Crystal & System & Theory & Remark & Oxygen-17 quadrupolar coupling C_Q [MHz] \\
\hline
InGaZnO4 in the amorphous phase & O atom (bonded to 2 Ga and 1 Zn; 3.53 Å from the defect) at interstitial H (charge -1; as H on metal; nearest metals Zn at 1.6 Å, Ga at 1.7 Å, Zn at 3.0 Å, Zn at 3.2 Å and Ga at 3.3 Å) & HSE06 on r2SCAN geometries & such values missed their lab check; a learned potential made the glass; usually not the lowest form at this charge & 4.27 \\